Calculated properties

Calculations on an isolated pair of neutral In and Au atoms (lowest electronic state found, spin-unrestricted) with scalar-relativistic r²SCAN yield a spin-squared expectation value ⟨S²⟩ at 1.5 Å of 0.00, a spin-squared expectation value ⟨S²⟩ at 1.6 Å of 0.00, a spin-squared expectation value ⟨S²⟩ at 1.8 Å of 0.00, a spin-squared expectation value ⟨S²⟩ at 2 Å of 0.00, a spin-squared expectation value ⟨S²⟩ at 2.2 Å of 0.00 and a spin-squared expectation value ⟨S²⟩ at 2.4 Å of 0.00.
Calculations on the Ca + Ge system (two neutral atoms in free space) (spin-polarized (unrestricted), lowest state found) with scalar-relativistic r²SCAN yield a spin-squared expectation value ⟨S²⟩ at 0.2 Å of 2.00, a spin-squared expectation value ⟨S²⟩ at 0.25 Å of 2.23, a spin-squared expectation value ⟨S²⟩ at 0.3 Å of 2.02, a spin-squared expectation value ⟨S²⟩ at 0.35 Å of 2.01, a spin-squared expectation value ⟨S²⟩ at 0.4 Å of 2.01 and a spin-squared expectation value ⟨S²⟩ at 0.45 Å of 6.01.
Calculations on the B + Cs system (two neutral atoms in free space) (spin-polarized (unrestricted), lowest state found) with scalar-relativistic r²SCAN yield a spin-squared expectation value ⟨S²⟩ at 0.6 Å of 2.02, a spin-squared expectation value ⟨S²⟩ at 0.7 Å of 0.00, a spin-squared expectation value ⟨S²⟩ at 0.8 Å of 2.01, a spin-squared expectation value ⟨S²⟩ at 0.9 Å of 2.01, a spin-squared expectation value ⟨S²⟩ at 1 Å of 2.02 and a spin-squared expectation value ⟨S²⟩ at 1.1 Å of 2.02.
Calculations on an isolated pair of neutral Al and Ar atoms (lowest electronic state found, spin-unrestricted) with scalar-relativistic r²SCAN yield a spin-squared expectation value ⟨S²⟩ at 0.4 Å of 0.77, a spin-squared expectation value ⟨S²⟩ at 0.45 Å of 3.76, a spin-squared expectation value ⟨S²⟩ at 0.5 Å of 3.76, a spin-squared expectation value ⟨S²⟩ at 0.6 Å of 0.75, a spin-squared expectation value ⟨S²⟩ at 0.7 Å of 0.75 and a spin-squared expectation value ⟨S²⟩ at 0.8 Å of 0.75.
With scalar-relativistic r²SCAN, we obtain for the W + Os system (two neutral atoms in free space) (spin-polarized (unrestricted), lowest state found) a spin-squared expectation value ⟨S²⟩ at 1.6 Å of 2.01, a spin-squared expectation value ⟨S²⟩ at 1.8 Å of 2.02 and a spin-squared expectation value ⟨S²⟩ at 2 Å of 2.56.
With scalar-relativistic r²SCAN, we obtain for an isolated pair of neutral Ge and Ag atoms (lowest electronic state found, spin-unrestricted) a spin-squared expectation value ⟨S²⟩ at 2.2 Å of 0.76.
Calculations on the Ne + Al system (two neutral atoms in free space) (spin-polarized (unrestricted), lowest state found) with scalar-relativistic r²SCAN yield a spin-squared expectation value ⟨S²⟩ at 2.6 Å of 0.76, a spin-squared expectation value ⟨S²⟩ at 2.8 Å of 0.76 and a spin-squared expectation value ⟨S²⟩ at 3 Å of 0.76.
Calculations on the O + Pb system (two neutral atoms in free space) (spin-polarized (unrestricted), lowest state found) with scalar-relativistic r²SCAN yield a spin-squared expectation value ⟨S²⟩ at 1.1 Å of 2.00, a spin-squared expectation value ⟨S²⟩ at 1.2 Å of 0.00, a spin-squared expectation value ⟨S²⟩ at 1.3 Å of 0.00, a spin-squared expectation value ⟨S²⟩ at 1.4 Å of 0.00, a spin-squared expectation value ⟨S²⟩ at 1.5 Å of 0.00 and a spin-squared expectation value ⟨S²⟩ at 1.6 Å of 0.00.